DFT results

| Crystal | System | Functional | Remark | Result |
|---|---|---|---|---|
| step N2H4* + F* → NH2NH* + HF* on Rh(111) with a preadsorbed F coverage of 9.9 nm⁻² | periodic surface cell of 1.01 square nanometres | rev-vdW-DF2 | this method missed its lab check on clean surfaces' barriers; it binds differently on the clean surface | transition-state energy relative to that on the clean surface, both referenced to the gas phase -0.80 eV |
| a-In–Ga–Zn–O with cation ratio In:Ga:Zn = 2:3:1 | Ga atom (bonded to 5 O; 2.99 Å from the defect) at interstitial H (charge +1; as a hydroxyl; nearest metals Ga at 2.4 Å, Ga at 2.5 Å, In at 2.7 Å, Ga at 2.9 Å and Ga at 3.0 Å) | r²SCAN | not checked against measurements; a learned potential made the glass; without the cell's charged background, about 0.2 eV higher per unit of positive charge; with the core hole its sign may differ | initial-state contribution to the Ga 1s binding energy shift from the average over Ga atoms in the defect-free film 0.19 eV; ΔE_B(Ga 1s, initial state) with respect to the same site in the defect-free cell 0.10 eV |